We ran HSE06 + SOC on free holes in BaMg5Sb4 (P-3m1, no. 164) and found that its thermopower S with 1e+18 carriers/cm³ at room temperature is 354 μV/K, its thermopower S with 1e+19 carriers/cm³ at room temperature is 175 μV/K, its thermopower S with 1e+20 carriers/cm³ at room temperature is 73 μV/K and its thermopower S with 1e+21 carriers/cm³ at room temperature is 18 μV/K.
We ran r²SCAN+U on Ba3Hf2MoO9 (C2/m) and found that its rms displacement u_rms of Mo along [100] at T = 298 K is 0.050 Å, its root mean square displacement (RMSD) of Mo along the crystallographic b axis at 298 K is 0.051 Å, its r.m.s. amplitude of thermal vibration of Mo along the c-axis at T = 298 K is 0.051 Å, its rms displacement u_rms of O along [100] at T = 298 K is 0.086 Å, its root mean square displacement (RMSD) of O along the crystallographic b axis at 298 K is 0.087 Å and its r.m.s. amplitude of thermal vibration of O along the c-axis at T = 298 K is 0.086 Å.
When RbCaSb (P4/nmm, no. 129) (at 300 K) is calculated with r²SCAN+rVV10, the phonon thermal conductivity in the a direction inside one 100 nm grain is 1.5 W m-1 K-1, the intragrain lattice thermal conductivity along b for a grain size of 100 nm is 1.5 W m-1 K-1 and the intragranular κ_lat along the c axis (grain size 100 nm) is 0.81 W m-1 K-1.
We ran r2SCAN on La2Sn2O7 (Fd-3m) and found that its root-mean-square displacement of La along one axis at 0 K is 0.033 Å, its root-mean-square displacement of Sn along one axis at 0 K is 0.029 Å and its root-mean-square displacement of O along one axis at 0 K is 0.056 Å.